DFT results

hexagonal SiO₂ in P6₃22, No. 182; TM (remark: doubtful); hole effective mass (harmonic mean over directions) 1.650 m_e